Simulation summary

Compound & Space group & Case & Functional & Remark & Result \\
\hline
indium zinc oxide (amorphous, 1 In per 3 Zn) & - & Zn atom (neighbours O at 1.95, 2.00 and 2.05 Å; H at 1.69 Å; nearest metal Zn at 2.93 Å; 1.69 Å from the defect) at interstitial H (charge -1; as H on metal; nearest metals Zn at 1.7 Å, In at 1.9 Å, Zn at 2.6 Å, Zn at 2.8 Å and Zn at 3.2 Å) & r2SCAN ΔSCF & not checked against measurements; a learned potential made the glass; usually not the lowest form at this charge; without the cell's charged background, about 0.2 eV higher per unit of positive charge & core-level Zn 2p binding-energy shift (relative to its element's mean in the defect-free film) -0.06 eV \\
non-crystalline InGaZnO$_{4}$ & - & Zn atom (neighbours O at 1.85, 1.86 and 2.04 Å; nearest metal Ga at 2.94 Å; 2.52 Å from the defect) at an O vacancy (charge +2; the missing O was bonded to 2 In, 1 Ga and 1 Zn; nearest metals Zn at 2.5 Å, In at 2.5 Å, Ga at 2.7 Å, In at 2.8 Å and Zn at 3.1 Å) & LAK ΔSCF on r2SCAN geometries & not checked against measurements; a learned potential made the glass; without the cell's charged background, about 0.2 eV higher per unit of positive charge & core-level Zn 2p binding-energy shift (relative to its element's mean in the defect-free film) 0.61 eV \\
amorphous In-Ga-Zn-O (In:Ga:Zn = 1:3:2) & - & Zn atom (neighbours O at 1.93, 1.97, 1.98 and 2.00 Å; nearest metal Ga at 2.68 Å), undefected host, quenched structure no. 7 & r2SCAN ΔSCF & not checked against measurements; a learned potential made the glass & core-level Zn 2p binding-energy shift (relative to its element's mean in the defect-free film) -0.26 eV \\
amorphous In-Ga-Zn oxide (In:Ga:Zn = 10:1:1) & - & Zn atom (neighbours O at 1.91, 1.96, 2.02 and 2.08 Å; nearest metal In at 3.06 Å; 2.66 Å from the defect) at interstitial H (charge +1; as a hydroxyl; nearest metals In at 2.5 Å, In at 2.7 Å, Zn at 2.7 Å, In at 2.9 Å and In at 3.1 Å) & r2SCAN ΔSCF & not checked against measurements; a learned potential made the glass; without the cell's charged background, about 0.2 eV higher per unit of positive charge & core-level Zn 2p binding-energy shift (relative to its element's mean in the defect-free film) 0.50 eV \\
wurtzite ZnO & P63mc & Mg on Zn's site, charge 0, atom: Zn with 4 O at 1.97 to 1.98 Å, 3.2 Å from the defect & HSE06 ΔSCF on r2SCAN geometries & such values missed their lab check, which had only other elements & core-level Zn 2p binding-energy shift (relative to the perfect crystal) 0.01 eV \\
amorphous In-Ga-Zn-O (In:Ga:Zn = 1:1:2) & - & Zn atom (neighbours O at 1.92, 2.12 and 2.13 Å; H at 1.72 Å; nearest metal Zn at 2.97 Å; 1.72 Å from the defect) at an O vacancy holding one H (charge -1; as H on metal; the missing O was bonded to 2 In and 2 Zn; nearest metals In at 1.7 Å, Zn at 1.9 Å, Zn at 2.0 Å, Zn at 2.6 Å and Zn at 3.3 Å) & HSE06 ΔSCF on r2SCAN geometries & not checked against measurements; a learned potential made the glass; it may ionize in a larger cell; metals trap two of the electrons, and in HSE06 such forms are almost never as stable as charge +1; includes a lasting rearrangement of the glass; without the cell's charged background, about 0.2 eV higher per unit of positive charge & core-level Zn 2p binding-energy shift (relative to its element's mean in the defect-free film) -0.16 eV \\
amorphous In-Ga-Zn-O (In:Ga:Zn = 2:2:1) & - & Zn atom (with a share of the trapped electrons; neighbours O at 1.95, 2.12 and 2.29 Å; nearest metal Zn at 2.50 Å; 2.57 Å from the defect) at interstitial H (charge -1; as a hydroxyl; nearest metals Ga at 2.4 Å, Zn at 2.6 Å, Zn at 2.6 Å, In at 2.8 Å and Ga at 2.9 Å) & r2SCAN ΔSCF & not checked against measurements; a learned potential made the glass; it may ionize in a larger cell; metals trap two of the electrons, and in HSE06 such forms are almost never as stable as charge +1; without the cell's charged background, about 0.2 eV higher per unit of positive charge & core-level Zn 2p binding-energy shift (relative to its element's mean in the defect-free film) -0.17 eV \\
amorphous In-Zn oxide (In:Zn = 1:2) & - & Zn atom (neighbours O at 1.92, 1.98 and 2.02 Å; H at 1.60 Å; nearest metal In at 2.85 Å; 1.6 Å from the defect) at interstitial H (charge -1; as H on metal; nearest metals Zn at 1.6 Å, In at 2.3 Å, In at 2.5 Å, Zn at 2.8 Å and In at 3.1 Å) & HSE06 ΔSCF on r2SCAN geometries & not checked against measurements; a learned potential made the glass; the structure isn't a minimum in HSE06; usually not the lowest form at this charge; includes a lasting rearrangement of the glass; without the cell's charged background, about 0.2 eV higher per unit of positive charge & core-level Zn 2p binding-energy shift (relative to its element's mean in the defect-free film) 0.25 eV \\
amorphous In-Ga-Zn-O (In:Ga:Zn = 4:1:1) & - & Zn atom (neighbours O at 1.87, 1.90, 2.00 and 2.11 Å; nearest metal In at 2.90 Å), undefected host, quenched structure no. 1 & HSE06 ΔSCF on r2SCAN geometries & not checked against measurements; a learned potential made the glass & core-level Zn 2p binding-energy shift (relative to its element's mean in the defect-free film) 0.10 eV \\
amorphous Ga-Zn oxide (Ga:Zn = 2:1) & - & Zn atom (with a share of the trapped electrons; neighbours O at 1.83 and 2.14 Å; nearest metal Ga at 2.35 Å; 1.29 Å from the defect) at an O vacancy (charge 0; the missing O was bonded to 1 Ga and 2 Zn; nearest metals Zn at 1.3 Å, Ga at 1.8 Å, Zn at 2.8 Å, Ga at 3.0 Å and Zn at 3.1 Å) & LAK ΔSCF on r2SCAN geometries & not checked against measurements; a learned potential made the glass; includes a lasting rearrangement of the glass & core-level Zn 2p binding-energy shift (relative to its element's mean in the defect-free film) -0.04 eV \\
amorphous In-Ga-Zn-O (In:Ga:Zn = 1:3:6) & - & Zn atom (neighbours O at 1.91, 1.93, 1.99 and 2.05 Å; nearest metal Ga at 2.87 Å), undefected host, quenched structure no. 4 & r2SCAN ΔSCF & not checked against measurements; a learned potential made the glass & core-level Zn 2p binding-energy shift (relative to its element's mean in the defect-free film) -0.37 eV \\